DFT results

At the harmonic transition-state theory on optB88-vdW//rev-vdW-DF2 level, the SiH3N(CH3)2* → SiH2N(CH3)2* + H* step on Si-terminated NbSi2(10-12) at a CH3O precoverage of 3.9 nm⁻² (surface cell area 1.53 nm²) (remark: the same calculation in rev-vdW-DF2 missed its lab check on clean surfaces' barriers; an adsorbed state may be short-lived; the layer rearranges into a higher form than its reference, and a lower one may exist; may be too fast, as any rise to the separated fragments isn't counted) shows a log10 of the forward rate constant in s⁻¹ (200 °C) of 11.0, a log10 of the forward rate constant in s⁻¹ (300 °C) of 11.4 and a log10 of the forward rate constant in s⁻¹ (400 °C) of 11.7.

At the harmonic transition-state theory on optB88-vdW//rev-vdW-DF2 level, the reaction MoO2Br2* + Si* → MoO2Br* + SiBr* on Mo(321) precovered with 5.4 Si per nm² (surface cell area 1.11 nm²) (remark: the same calculation in rev-vdW-DF2 missed its lab check on clean surfaces' barriers; it may split as it lands; may be too fast, as any rise to the separated fragments isn't counted) shows a log10 of the forward rate constant in s⁻¹ (200 °C, per site at unit coverages) of 5.4, a log10 of the forward rate constant in s⁻¹ (300 °C, per site at unit coverages) of 6.7 and a log10 of the forward rate constant in s⁻¹ (400 °C, per site at unit coverages) of 7.6.

According to harmonic transition-state theory on optB88-vdW//rev-vdW-DF2, the reaction Ru(CH3)Cp(CO)2* → Ru(CH2)Cp(CO)2* + H* on Ru(0001) precovered with 10.1 O per nm² (surface cell area 1.59 nm²) (remark: the same calculation in rev-vdW-DF2 missed its lab check on clean surfaces' barriers; may be too fast, as any rise to the separated fragments isn't counted) has a log10 of the forward rate constant in s⁻¹ (200 °C) of 1.9, a log10 of the forward rate constant in s⁻¹ (300 °C) of 4.2 and a log10 of the forward rate constant in s⁻¹ (400 °C) of 5.8.

At the harmonic transition-state theory on optB88-vdW//rev-vdW-DF2 level, the reaction Al(hfac)* → Al* + hfac* on Al/Cu-terminated θ-CuAl2(101) (hfac: hexafluoroacetylacetonate) (remark: the same calculation in rev-vdW-DF2 missed its lab check on barriers; a much lower path may exist) shows a log10 of the forward rate constant in s⁻¹ (200 °C) of 0.1, a log10 of the forward rate constant in s⁻¹ (300 °C) of 2.5 and a log10 of the forward rate constant in s⁻¹ (400 °C) of 4.2.

At the harmonic transition-state theory on RPBE//rev-vdW-DF2 level, the reaction Mo(cyclo[CCHCHCHCHCH])(C6H6)* → Mo(C6H6)* + cyclo[CCHCHCHCHCH]* on Si-terminated Mo5Si3(110) shows a log10 of the forward rate constant in s⁻¹ (200 °C) of 2.4, a log10 of the forward rate constant in s⁻¹ (300 °C) of 4.2, a log10 of the forward rate constant in s⁻¹ (400 °C) of 5.5 and a log10 of the backward rate constant in s⁻¹ (300 °C, per site at unit coverages) of -2.4.

At the harmonic transition-state theory on r²SCAN+rVV10//rev-vdW-DF2 level, SiH2F* → SiH2* + F* on Si-terminated ZrSi2(021) (c < a < b) (remark: the same calculation in rev-vdW-DF2 missed its lab check on barriers) shows a log10 of the forward rate constant in s⁻¹ (200 °C) of 4.0, a log10 of the forward rate constant in s⁻¹ (300 °C) of 5.4, a log10 of the forward rate constant in s⁻¹ (400 °C) of 6.4 and a log10 of the backward rate constant in s⁻¹ (300 °C, per site at unit coverages) of 3.4.

According to harmonic transition-state theory on RPBE//rev-vdW-DF2, CH2C(O)CHC(CH)O* + O* → CH2C(O)CHC(C)O* + OH* on Rh(100) has a log10 of the forward rate constant in s⁻¹ (200 °C, per site at unit coverages) of 2.2, a log10 of the forward rate constant in s⁻¹ (300 °C, per site at unit coverages) of 4.1, a log10 of the forward rate constant in s⁻¹ (400 °C, per site at unit coverages) of 5.3 and a log10 of the backward rate constant in s⁻¹ (300 °C, per site at unit coverages) of 0.2.

At the harmonic transition-state theory on r²SCAN+rVV10//rev-vdW-DF2 level, SiH3N(CH3)2_ad → N(CH3)2_ad + SiH3_ad on Cl-precovered TaSi2(10-12) (Si-term., 7.9 Cl_ad/nm²) (surface cell area 1.53 nm²) (remark: the same calculation in rev-vdW-DF2 missed its lab check on clean surfaces' barriers; the surface itself rearranges; the layer rearranges into a higher form than its reference, and a lower one may exist; an adsorbed state may be short-lived; it may split as it lands; the layer has a lower arrangement that the search missed; may include a further rebuilding of the surface; may be too fast, as any rise to the separated fragments isn't counted) shows a log10 of the forward rate constant in s⁻¹ (200 °C) of 6.7, a log10 of the forward rate constant in s⁻¹ (300 °C) of 7.9 and a log10 of the forward rate constant in s⁻¹ (400 °C) of 8.7.

At the harmonic transition-state theory on r²SCAN+rVV10//rev-vdW-DF2 level, the reaction Ti(NH3)Cp2* → Ti(NH2)Cp2* + H* on N/Ti-terminated TiN(100) (remark: the same calculation in rev-vdW-DF2 missed its lab check on barriers; the barrier may be far too high, as the path may not begin at the reactant's lowest pose) shows a log10 of the forward rate constant in s⁻¹ (200 °C) of 5.3, a log10 of the forward rate constant in s⁻¹ (300 °C) of 6.6, a log10 of the forward rate constant in s⁻¹ (400 °C) of 7.5 and a log10 of the backward rate constant in s⁻¹ (300 °C, per site at unit coverages) of -2.4.

According to harmonic transition-state theory on rev-vdW-DF2, the elementary step *SiI2CH3 → *SiICH3 + *I on tetragonal-phase MoSi2(110) with mixed Mo/Si termination (remark: this method missed its lab check on barriers; further bonds break past the saddle) has a log10 of the forward rate constant in s⁻¹ (200 °C) of 11.2, a log10 of the forward rate constant in s⁻¹ (300 °C) of 11.6, a log10 of the forward rate constant in s⁻¹ (400 °C) of 11.8 and a log10 of the backward rate constant in s⁻¹ (300 °C, per site at unit coverages) of 13.1.

At the harmonic transition-state theory on r²SCAN+rVV10//rev-vdW-DF2 level, the elementary step AlH2(CH3)* → AlH2* + CH3* on the Al-terminated D0₂₃-ZrAl3(110) slab (remark: the same calculation in rev-vdW-DF2 missed its lab check on barriers) shows a log10 of the forward rate constant in s⁻¹ (200 °C) of 6.7, a log10 of the forward rate constant in s⁻¹ (300 °C) of 7.7, a log10 of the forward rate constant in s⁻¹ (400 °C) of 8.5, a log10 of the backward rate constant in s⁻¹ (300 °C, per site at unit coverages) of 12.4 and a log10 of the reaction probability per collision from the gas (300 °C) of 0.0.

According to harmonic transition-state theory on RPBE//rev-vdW-DF2, the reaction AlO* → Al* + O* on the Al/Ru-terminated RuAl(110) surface has a log10 of the forward rate constant in s⁻¹ (200 °C) of 10.5, a log10 of the forward rate constant in s⁻¹ (300 °C) of 10.9, a log10 of the forward rate constant in s⁻¹ (400 °C) of 11.2 and a log10 of the backward rate constant in s⁻¹ (300 °C, per site at unit coverages) of 10.6.

At the harmonic transition-state theory on rev-vdW-DF2 level, the reaction CH3NH* → CH2NH* + H* on Al-terminated NiAl(100) (remark: this method missed its lab check on barriers; the barrier may be too low, as DFT didn't follow the whole path) shows a log10 of the forward rate constant in s⁻¹ (200 °C) of 1.9, a log10 of the forward rate constant in s⁻¹ (300 °C) of 3.9, a log10 of the forward rate constant in s⁻¹ (400 °C) of 5.2 and a log10 of the backward rate constant in s⁻¹ (300 °C, per site at unit coverages) of 1.6.

At the harmonic transition-state theory on rev-vdW-DF2 level, the reaction SiCl4* → SiCl3* + Cl* on Co/Si-terminated CoSi(100) precovered with 2.6 acac per nm² (1.56 nm² cell, acac: acetylacetonate) (remark: this method missed its lab check on clean surfaces' barriers; may be too fast, as any rise to the separated fragments isn't counted) shows a log10 of the forward rate constant in s⁻¹ (200 °C) of -2.6, a log10 of the forward rate constant in s⁻¹ (300 °C) of 0.1, a log10 of the forward rate constant in s⁻¹ (400 °C) of 2.1 and a log10 of the reaction probability per collision from the gas (300 °C, if the layer doesn't block it) of -12.2.

At the harmonic transition-state theory on r²SCAN+rVV10//rev-vdW-DF2 level, the reaction Ir(Me-amd)(CO)2* → Ir(CH3NC(CH3)NCH2)(CO)2* + H* on Ir(111) precovered with 15.5 Zn per nm² (1.61 nm² cell, Me-amd: N,N'-dimethylacetamidinate) (remark: the same calculation in rev-vdW-DF2 missed its lab check on clean surfaces' barriers; may be too fast, as any rise to the separated fragments isn't counted) shows a log10 of the forward rate constant in s⁻¹ (200 °C) of -3.1, a log10 of the forward rate constant in s⁻¹ (300 °C) of -0.4, a log10 of the forward rate constant in s⁻¹ (400 °C) of 1.5 and a log10 of the reaction probability per collision from the gas (300 °C) of -5.0.

At the harmonic transition-state theory on optB88-vdW//rev-vdW-DF2 level, the reaction Ti(CH3CH(CH3)O)4* → Ti(CH3CH(CH3)O)3(CH3C(CH3)O)* + H* on Si-terminated C54-TiSi2(111) precovered with 13.2 H per nm² (surface cell area 1.82 nm²) (remark: the same calculation in rev-vdW-DF2 missed its lab check on clean surfaces' barriers; the surface itself rearranges; the layer has a lower arrangement that the search missed; the layer rearranges into a higher form than its reference, and a lower one may exist; the search may have missed a lower arrangement of the layer; may include a further rebuilding of the surface; may be too fast, as any rise to the separated fragments isn't counted) shows a log10 of the forward rate constant in s⁻¹ (200 °C) of -3.7, a log10 of the forward rate constant in s⁻¹ (300 °C) of -0.7 and a log10 of the forward rate constant in s⁻¹ (400 °C) of 1.4.

At the harmonic transition-state theory on RPBE//rev-vdW-DF2 level, Si2Cl6* → SiCl2SiCl3* + Cl* on Ni-precovered, Si-terminated NiSi2(111) (15.6 Ni/nm²) (supercell area of 1.15 nm²) (remark: the saddle is mainly another motion than the bond's breaking; may be too fast, as any rise to the separated fragments isn't counted; the reactant is unbound in this method, so this means little) shows a log10 of the forward rate constant in s⁻¹ (200 °C) of 8.1, a log10 of the forward rate constant in s⁻¹ (300 °C) of 8.8 and a log10 of the forward rate constant in s⁻¹ (400 °C) of 9.3.

According to harmonic transition-state theory on rev-vdW-DF2, the elementary step Al(C2H5)Cl2* + * → Al(C2H5)Cl* + Cl* on Ni2Al3(10-11) with Al termination (remark: this method missed its lab check on barriers) has a log10 of the forward rate constant in s⁻¹ (200 °C) of 9.2, a log10 of the forward rate constant in s⁻¹ (300 °C) of 9.9, a log10 of the forward rate constant in s⁻¹ (400 °C) of 10.4, a log10 of the backward rate constant in s⁻¹ (300 °C, per site at unit coverages) of 10.9 and a log10 of the reaction probability per collision from the gas (300 °C) of 0.0.

At the harmonic transition-state theory on rev-vdW-DF2 level, the reaction Hf(CH3)(Cp)* → Hf(Cp)* + CH3* on Si-terminated HfSi(210) (axes b < c < a) (remark: this method missed its lab check on barriers) shows a log10 of the forward rate constant in s⁻¹ (200 °C) of -1.8, a log10 of the forward rate constant in s⁻¹ (300 °C) of 0.8, a log10 of the forward rate constant in s⁻¹ (400 °C) of 2.6 and a log10 of the backward rate constant in s⁻¹ (300 °C, per site at unit coverages) of 9.7.

At the harmonic transition-state theory on optB88-vdW//rev-vdW-DF2 level, the reaction Co(acac)3* → Co(acac)2* + acac* on Si-terminated CoSi2(111) precovered with 2.0 acac per nm² (1.49 nm² cell, acac: acetylacetonate) (remark: the same calculation in rev-vdW-DF2 missed its lab check on clean surfaces' barriers; the surface itself rearranges; a lower path may have been missed; DFT didn't follow the whole path; may be too fast, as any rise to the separated fragments isn't counted) shows a log10 of the forward rate constant in s⁻¹ (200 °C) of -4.9, a log10 of the forward rate constant in s⁻¹ (300 °C) of -2.3, a log10 of the forward rate constant in s⁻¹ (400 °C) of -0.4 and a log10 of the reaction probability per collision from the gas (300 °C, if the layer doesn't block it) of -10.4.

According to harmonic transition-state theory on r²SCAN+rVV10//rev-vdW-DF2, the reaction AlH(CH3)2* → AlH(CH3)* + CH3* on Al-terminated γ-TiAl(110) precovered with 4.4 N(CH3)2 per nm² (surface cell area 1.37 nm²) (remark: the same calculation in rev-vdW-DF2 missed its lab check on clean surfaces' barriers; the layer rearranges into a higher form than its reference, and a lower one may exist; an adsorbed state may be short-lived; only an estimate, as no saddle converged; the slab's lower magnetic state isn't used; further bonds break past the saddle) has a log10 of the forward rate constant in s⁻¹ (200 °C) of 5.5, a log10 of the forward rate constant in s⁻¹ (300 °C) of 6.6 and a log10 of the forward rate constant in s⁻¹ (400 °C) of 7.5.

At the harmonic transition-state theory on rev-vdW-DF2 level, MoF(ads) → Mo(ads) + F(ads) on Mo3Si(110) (Si termination) with 5.9 F nm⁻² preadsorbed (surface cell area 1.35 nm²) (remark: this method missed its lab check on clean surfaces' barriers; the layer rearranges into a higher form than its reference, and a lower one may exist; the barrier may be too high, as the path starts above the reactants' lowest state; may be too fast, as any rise to the separated fragments isn't counted) shows a log10 of the forward rate constant in s⁻¹ (200 °C) of 0.6, a log10 of the forward rate constant in s⁻¹ (300 °C) of 2.6 and a log10 of the forward rate constant in s⁻¹ (400 °C) of 4.0.

At the harmonic transition-state theory on r²SCAN+rVV10//rev-vdW-DF2 level, Ta(CH3)3Cl2_ad → Ta(CH3)2Cl2_ad + CH3_ad on H-precovered Al3Ta(110) (Al-term., 17.2 H_ad/nm²) (surface cell area 1.4 nm²) (remark: the same calculation in rev-vdW-DF2 missed its lab check on clean surfaces' barriers; the surface itself rearranges; the layer rearranges into a higher form than its reference, and a lower one may exist; the search may have missed a lower arrangement of the layer; may include a further rebuilding of the surface; only an estimate, as no saddle converged; may be too fast, as any rise to the separated fragments isn't counted; DFT didn't follow the whole path) shows a log10 of the forward rate constant in s⁻¹ (200 °C) of 0.3, a log10 of the forward rate constant in s⁻¹ (300 °C) of 2.4 and a log10 of the forward rate constant in s⁻¹ (400 °C) of 3.9.

At the harmonic transition-state theory on r²SCAN+rVV10//rev-vdW-DF2 level, the reaction CH3CH(CH3)N* → CH3C(CH3)N* + H* on Ni/Si-terminated NiSi(010) (axes b < a < c) (remark: the same calculation in rev-vdW-DF2 missed its lab check on barriers) shows a log10 of the forward rate constant in s⁻¹ (200 °C) of 3.0, a log10 of the forward rate constant in s⁻¹ (300 °C) of 4.8, a log10 of the forward rate constant in s⁻¹ (400 °C) of 6.0 and a log10 of the backward rate constant in s⁻¹ (300 °C, per site at unit coverages) of 3.9.

According to harmonic transition-state theory on optB88-vdW//rev-vdW-DF2, the dissociation of adsorbed CH3CH2C into adsorbed CH3CHC and H on the Si/Ti-terminated Ti5Si3(0001) surface (remark: the same calculation in rev-vdW-DF2 missed its lab check on barriers; the program warned about an electronic state; the barrier may be too low, as DFT didn't follow the whole path) has a log10 of the forward rate constant in s⁻¹ (200 °C) of 5.8, a log10 of the forward rate constant in s⁻¹ (300 °C) of 7.1, a log10 of the forward rate constant in s⁻¹ (400 °C) of 8.1 and a log10 of the backward rate constant in s⁻¹ (300 °C, per site at unit coverages) of -0.5.

At the harmonic transition-state theory on RPBE//rev-vdW-DF2 level, the dissociation of adsorbed HfHCl2 into adsorbed HfHCl and Cl on the Hf/N-terminated HfN(100) surface shows a log10 of the forward rate constant in s⁻¹ (200 °C) of 5.4, a log10 of the forward rate constant in s⁻¹ (300 °C) of 6.7, a log10 of the forward rate constant in s⁻¹ (400 °C) of 7.5 and a log10 of the backward rate constant in s⁻¹ (300 °C, per site at unit coverages) of 7.2.